Q: What does vdW-DF-C09 give for Hf3Sc3Rh4In6 (Amm2)?
A: The density of states N(E) averaged over approximately EF ± 0.4 eV is 0.564 states/eV per atom.

Task: estimate the PBEsol result for CsTlZn2Sb2 (P-3m1).
Answer: K0 31 GPa